DFT results

crystal, symmetry, case, functional, remark, result
Pd-Al compound Pd7Al, "I4/mmm, no. 139", -, OFR2, -, density of states within about 0.2 eV of the Fermi level 1.117 states/eV per atom
TaVCo4Mo2, P-4m2, -, GGA-PBEsol, -, volume 12.6 Å³/atom
NiTiO3 (nickel titanium oxide), "R-3, no. 148", ordered R-3 structure with 62% unlike-atom pairs, GGA-PBEsol, not the ground state, volume 9.9 Å³/atom
CaMnRuSi2 (calcium manganese ruthenium silicide), "I-4m2, no. 119", moments aligned in the same direction, DFT-LDA, -, density of states within about 0.4 eV of the Fermi level 0.596 states/eV per atom; spin polarisation near the Fermi level -13.25 %; largest spin moment on one atom 2.124 μB
Ba5Mg, Cmmm, -, HSE, -, lowest optical phonon at the zone centre (negative if imaginary) 21.93 cm⁻¹
CsCdIrCl6 (cesium cadmium iridium chloride), "P312, no. 149", -, HLE17, doubtful, mean electron mass 4.32 m_e
Co-Pd-Au-In compound CoPdAu2In, "P3m1, no. 156", uniaxially strained by -2% along [0001], HSE, -, net moment 0.00 μB/atom
LaGaN2, P3121, "-3.6% uniaxial strain along [0001], other dimensions held", r²SCAN, -, calculated band gap 3.24 eV
CaVO2H, "P4/mmm, no. 123", -, SevenNet-l3i5 (machine-learned potential), doubtful: it relaxed to a cell whose proportions differ from the given one's by over 8%, elastic Debye temperature 481.9 K
Na2H2Te, "C2/c, no. 15", -, HSE, -, volume 20.1 Å³/atom
In3P2As, "I-4m2, no. 119", -, GFN1-xTB (tight binding), -, volume 27.0 Å³/atom
Ge8H26Al2N4, "P-1, no. 2", -, rVV10, -, mean electron mass 0.55 m_e